Calculated properties

We ran ωB97X-D3(BJ) on the gas-phase silylation ScCp2Cl + SiH4 → Sc(SiH3)CpCl + CpH and found that its Sc-Si distance (new bond in the first product) is 2.69 Å, its Sc-Si Mayer bond order (new bond in the first product) is 0.90, its Hirshfeld charge on the Sc in the first product is 0.50 e, its H-C distance (new bond in the second product) is 1.11 Å and its H-C Mayer bond order (new bond in the second product) is 0.92.